First-principles data

Formula & Symmetry & System & Method & Result \\
\hline
LuAlCO & R-3m & - & SevenNet-l3i5+D3(BJ) (machine-learned potential) & formation enthalpy -1.82 eV/atom \\
TiHf & P4/mmm & - & LDA & DOS near E$_{F}$ (about ±0.2 eV) 1.847 states/eV per atom; Fermi velocity averaged over the Fermi surface 3.240 10⁵ m/s \\
CsNaH$_{2}$I$_{4}$ & I422 & - & vdW-DF-cx & V/N 35.5 Å^3/atom \\
Ba$_{4}$PdPt$_{3}$Te$_{4}$ & C2 & - & r2SCAN & polycrystalline shear wave velocity 1.739 km/s; Debye temperature (elastic) 188.2 K \\
MgHfPd$_{2}$ & P4/mmm & - & MACE-MPA-0 (machine-learned potential) & Hill-averaged shear modulus G$_{H}$ 31.93 GPa; E$_{VRH}$ 84.26 GPa; C11 107.6 GPa; C12 70.77 GPa; C13 65.62 GPa; C33 87.51 GPa \\
CaAuAs & P-6m2 & ε_[1-100] = +4.5%, uniaxial & r2SCAN & calculated electronic band gap 0.00 eV \\
BaSr$_{2}$ZnSi$_{2}$O$_{8}$ & P-3m1 & - & PBEsol+U & conduction-band effective mass 0.39 m0 \\
In$_{5}$N$_{4}$P & R3m & ε = -2.25% along [0001], all other strain components zero & PBEsol & DOS near E$_{F}$ (about ±0.2 eV) 0.064 states/eV per atom; energy relative to the unstrained structure 5.906 meV atom⁻¹; applied uniaxial stress (σ > 0 for tension) -4.899 GPa \\